DFT results

TaMo3S5Se3 [P3m1], +1% biaxial strain in the (0001) plane
functional: HSE06 hybrid DFT
magnetic moment: 0.00 Bohr magnetons per atom

Au3VO4 [C2/c]
functional: r2SCAN meta-GGA
magnetic moment: 0.00 Bohr magnetons per atom

GdAgS2 [R3m]
functional: DFT (PBE)
magnetic moment: 1.75 Bohr magnetons per atom

SbVS4 [P3m1], -1% biaxial strain in the (0001) plane
functional: vdW-DF-cx
magnetic moment: 0.17 Bohr magnetons per atom

SrMn2P2 [P-3m1]
functional: DFT (PBEsol)
magnetic moment: 0.70 Bohr magnetons per atom

Mn2SeTe [P-4m2], on the lattice of Zn2SeTe
functional: DFT (PBEsol)
magnetic moment: 2.27 Bohr magnetons per atom

FePt2Ni [Pmmm]
functional: DFT (PBEsol)
magnetic moment: 1.02 Bohr magnetons per atom

Ba2GdTaO6 [I4/m]
functional: PBE+U
magnetic moment: 0.70 Bohr magnetons per atom

BFN [Fm-3m]
functional: r2SCAN meta-GGA
magnetic moment: 0.00 Bohr magnetons per atom

ZnMn2O4 [I41/amd]
functional: PBE+U
remark: not the ground state
magnetic moment: 1.14 Bohr magnetons per atom

Fe2MnNiB4 [Pm]
functional: DFT (PBE)
magnetic moment: 0.41 Bohr magnetons per atom

B20 manganese monosilicide [P213]
functional: DFT (PBE)
magnetic moment: 0.49 Bohr magnetons per atom
measured: saturation moment per atom = 0.2 μB (B20, spontaneous moment per Mn; helimagnetic in zero field)

Fe2Co2PtNi [P4mm], +1.2% biaxial strain in the (001) plane
functional: DFT (PBE)
magnetic moment: 1.67 Bohr magnetons per atom

FeAlNP [P3m1], on the lattice of FeAlNAs
functional: HSE06 hybrid DFT
magnetic moment: 1.16 Bohr magnetons per atom

Ta2NbMoCo8 [P3m1]
functional: DFT (PBEsol)
magnetic moment: 0.42 Bohr magnetons per atom

ScV3As5 [P-62m]
functional: DFT (PBEsol)
magnetic moment: 0.30 Bohr magnetons per atom

manganese(II) sulfide [Fm-3m]
functional: r2SCAN meta-GGA
remark: not the ground state
magnetic moment: 2.50 Bohr magnetons per atom

Fe2CoMn [R3m]
functional: r2SCAN meta-GGA
magnetic moment: 2.51 Bohr magnetons per atom

Y2Fe17C2 [C2/m]
functional: DFT (PBE)
magnetic moment: 1.69 Bohr magnetons per atom

AlB2-type chromium diboride [P6/mmm]
functional: DFT (PBE)
magnetic moment: 0.44 Bohr magnetons per atom

Mn2Fe2PtNi5 [P4mm], -0.5% uniaxial strain along [001]
functional: DFT (PBE)
magnetic moment: 1.60 Bohr magnetons per atom

Mn2SnMoO7 [Cm], +1% biaxial strain in the (001) plane
functional: DFT-LDA
magnetic moment: 0.91 Bohr magnetons per atom

VSi5C6 [P3m1], spins ferromagnetic
functional: DFT-LDA
magnetic moment: 0.00 Bohr magnetons per atom

Pb2RuNbO6 [P4/mmm]
functional: DFT (PBEsol)
magnetic moment: 0.11 Bohr magnetons per atom